Simulation summary

BaVSSe2 (Amm2), spins ferromagnetic by HLE17 -> net magnetization 0.2 μ_B/atom
ScZr2Ag3Al3 (Amm2) by DFT-r2SCAN -> ρ_calc 6.232 g/cm3, mean nearest-neighbor separation 2.714 Å, a 4.172 Å, unit-cell parameter b 11.75 Å, lattice parameter c 6.868 Å, average Ag-site bond length (9 nearest neighbors) 2.797 Å
Sc4Si2N (I4/mmm) by MVS -> near-Fermi-level density of states (DOS, window half-width ≈ 0.2 eV) 0.837 states/eV per atom
TiNbSe4 (C2/m) by DFT (LDA) (remark: doubtful: the average over energy may be far from the value at the Fermi level itself, and can even change the other way) -> near-Fermi-level density of states (DOS, window half-width ≈ 0.4 eV) 0.481 states/eV per atom